Calculated properties

Crystal	Space group	System	Theory	Remark	Result
cubic ScAl$_3$	Pm$\bar{3}$m, no. 221	L12 structure, in shear on (111) along [11-2], other stresses relaxed	RPBE	-	shear stress based on instantaneous area at a shear strain γ of 1.4% 0.98 GPa; shear stress based on instantaneous area at a shear strain γ of 3.5% 2.36 GPa; shear stress based on instantaneous area at a shear strain γ of 7% 4.21 GPa; shear stress based on instantaneous area at a shear strain γ of 10.5% 5.19 GPa; shear stress based on instantaneous area at a shear strain γ of 12.2% 5.27 GPa; shear stress based on instantaneous area at a shear strain γ of 14% 5.35 GPa
the gas-phase dissociative electron attachment e⁻ + MoO2H2 → MoO2H⁻ + H	-	-	ωB97M-V//ωB97X-D3(BJ)	not checked against measurements	thermochemical threshold E$_{th}$(0 K) 0.65 eV
pair of neutral H and Ir atoms in vacuum	-	lowest-energy electronic solution found	scalar-relativistic r²SCAN	-	energy of the HOMO with the atoms 0.3 Å apart -5.72 eV; energy of the HOMO with the atoms 0.35 Å apart -5.55 eV; energy of the HOMO with the atoms 0.4 Å apart -5.35 eV; energy of the HOMO with the atoms 0.45 Å apart -5.17 eV; energy of the HOMO with the atoms 0.5 Å apart -5.01 eV; energy of the HOMO with the atoms 0.6 Å apart -6.50 eV
gas-phase dissociation YH(NHMe)2⁺ → YH(NHMe)⁺ + NHMe	-	-	ωB97M-V//ωB97X-D3(BJ)	not checked against measurements	dissociation energy at 0 K 1.89 eV
SiH$_3$ overlayer on Ru(0001)	-	surface cell area 1.02 nm²	r²SCAN+rVV10//rev-vdW-DF2	at best metastable in rev-vdW-DF2	adlayer formation energy per adsorbate at 2.0/nm², with gaseous SiH$_4$ and H$_2$ as reference states -2.98 eV; adlayer formation energy per adsorbate at 2.9/nm², with gaseous SiH$_4$ and H$_2$ as reference states -2.87 eV; adlayer formation energy per adsorbate at 3.9/nm², with gaseous SiH$_4$ and H$_2$ as reference states -2.84 eV; adlayer formation energy per adsorbate at 4.9/nm², with gaseous SiH$_4$ and H$_2$ as reference states -2.75 eV
aqueous cleavage of the Si-H bond of Si-H on the dimer of a nine-atom cage cut from Si(100) and capped with H (a cluster model of silicon) by HF	-	with 3 extra water molecules treated explicitly, 1 mol L⁻¹ etchant, direct pathway involving no adduct	PBE0-D3(BJ)/SMD//B3LYP-D4	this method missed its lab check; the change with temperature is unreliable	log10 of the reaction rate per bond in 1/s from the Eyring equation at 80 °C with 1 M etchant -5.4
wurtzite GaN with Gd on 8.33% of the cation sites	-	(0001) film at -3% biaxial strain, one quasi-random Ga44Gd4N48 cell, uniform polarization reversal through the layered hexagonal structure	DFT-LDA	-	c-axis spontaneous polarization, half the polarization change on switching 143.3 μC/cm2
Co_5 cluster on 1L-MoSe$_2$	-	adsorbed without reacting with the surface	rev-vdW-DF2	the same calculation in r2SCAN+rVV10 missed its lab check; rests on an intact structure that is metastable against reacting with the surface; the flat form isn't level	energy of the heaped or upright form less the flat-lying form -1.06 eV
a free-standing (10-10) film of 4 cation layers cut from hexagonal (P-3m1) La2O3	-	indexed on a 3.9 × 3.9 × 6.1 Å cell, bare	one-shot HSE06 on r²SCAN+rVV10 orbitals and geometries	not checked against measurements; it may have no barrier to the lower form; only metastable	surface energy σ (mean of both faces) 1.33 J m-2; energy relative to the bulk hexagonal (P-3m1) phase 494.6 meV per cation
Ga-doped wurtzite AlN with Ga on 8.33% of cation sites	-	σ = 0, monodomain, single SQS configuration, Al$_{44}$Ga$_4$N$_{48}$	r²SCAN+rVV10	-	piezoelectric tensor component e33 at fixed internal coordinates -0.48 C/m²; piezoelectric tensor component e33, internal-displacement contribution 1.89 C/m²; unrelaxed-ion elastic constant C33 475 GPa
aqueous conversion of [SbCl3(H2O)] (seesaw, singlet) to [SbCl3(H2O)2] (square pyramidal, singlet)	-	H₂O(l) used to balance the equation	LC-ωPBE-D3(BJ)/SMD//B3LYP-D4 with no outer waters	not checked against measurements	ΔG° at 25 °C 10.8 kJ/mol
the gas-phase ion-pair formation e⁻ + ZrF4(NH3) → ZrF3(NH3)⁺ + F⁻ + e⁻	-	-	ωB97M-V//ωB97X-D3(BJ)	not checked against measurements	thermochemical threshold E$_{th}$(0 K) 9.41 eV